Computed values

Formula, Space group, Case, Theory, IP [eV], expt.
SrIr2P2, P3221, "(10-11) slab, SrIr-terminated, with P beneath, from the bulk band edges", r²SCAN, 3.34, -
Ag2PbO2, C2/c, "(20-1) slab, terminated by half a layer of PbO2, with 2 Ag, PbO2 and 2 Ag beneath, from the bulk band edges", r²SCAN, 5.82, -
ZnSe2O5, C2/c, "(110) slab, Se-terminated, with O beneath, from the bulk band edges", HSE, 7.00, -
6H hexagonal perovskite Ba3Cr2MoO9, -, "(10-10) slab, terminated by 2 O, with Ba2Cr2O2 beneath, from the bulk band edges", HSE, 5.17, -
cubic perovskite SrZrO3, -, "(110) slab, terminated by half a layer of O, with SrZrO beneath, from the bulk band edges", r²SCAN, 6.17, -
MnSc2O4, Fd-3m, "(110) slab, terminated by half a layer of O, with half a layer of Sc, half a layer of O and MnScO2 beneath, from the bulk band edges", r2SCAN+U, 5.75, -
Al2TeSe4, I4/m, "(100) slab, terminated by 2 Se, with Al2Te beneath, from the bulk band edges", r2SCAN+rVV10, 6.19, -
β-CuI, P-3m1, "(0001) slab, I-terminated, with Cu beneath, from the bulk band edges", HSE, 5.50, CuI (F-43m): ionisation energy 6 eV (photoemission threshold)
orthorhombic Gd2Si2O7, Pnma, "(210) slab, O-terminated, with O beneath, from the bulk band edges", HSE, 8.72, -
Pb2Se5, P1, "(100) slab, Se-terminated, with Pb beneath, from the bulk band edges", HSE, 4.67, -
BaGe7P12, R-3, "(11-20) slab, Ge-terminated, with P beneath, from the bulk band edges", r²SCAN, 4.94, -
AgCuIn2Te4, I-4, "(101) slab, Cu-terminated, with Te and Ag beneath, from the bulk band edges", r2SCAN+rVV10, 5.00, -
SiP2O7, P63/m, "(10-10) slab, terminated by 2 O (out of P2O3), with P2O (out of P2O3) and 2 O beneath, from the bulk band edges", r²SCAN, 11.86, -
ordered In0.75Ga0.25Sb, P-43m, "(100) slab, terminated by half a layer of In, with 2 Sb beneath, from the bulk band edges", r2SCAN+rVV10, 4.42, -
ZnAl2Se4, I-4, "(100) surface, ending in half a plane of Se over ZnAl2, from the bulk band edges", r²SCAN, 7.11, -
Ca3Al3SbSi2O14, P321, "(10-10) surface, ending in O over Ca, from the bulk band edges", r²SCAN, 8.01, -